Calculated properties

ωB97X-D3(BJ) predicts that gaseous Mn(CF3)(CO)5⁺ (doublet, cation of: pentacarbonyl(trifluoromethyl)manganese) has a lowest Hirshfeld spin population on one carbonyl ligand of 0.00 and a highest Hirshfeld spin population on one carbonyl ligand of 0.03.